crystal & case & method & remark & ⁷¹Ga quadrupolar coupling constant C_Q [MHz] & asymmetry parameter η of the electric field gradient tensor \\
\hline
InGaZnO4 (amorphous, quench rate = 3 K/ps) & Ga atom (bonded to 5 O; 3.75 Å from the defect) at an O vacancy (charge +2; the missing O was bonded to 3 In; nearest metals In at 1.9 Å, In at 2.3 Å, In at 2.3 Å, Ga at 3.0 Å and Ga at 3.5 Å) & r2SCAN & such values missed their lab check; a learned potential made the glass & 6.4 & 0.18 \\